tetragonal hafnium dioxide / PBEsol (remark: doubtful) / theoretical minimum direct band gap: 4.676 eV; vs experiment: HfO2 (phase not stated): smallest direct gap = 5.9 eV